DFT results

Formula  Theory  Remark  Eth (thermochemical, 0 K) [eV]
H atom elimination from Nb(O)H upon gas-phase electron capture to leave the NbO⁻ anion  B2GP-PLYP-D3(BJ)//ωB97X-D3(BJ)  not checked against measurements; spin-contaminated  1.63
the gas-phase ion-pair formation e⁻ + TiF4(CO) → TiF3(CO)⁺ + F⁻ + e⁻  ωB97M-V//ωB97X-D3(BJ)  not checked against measurements  10.37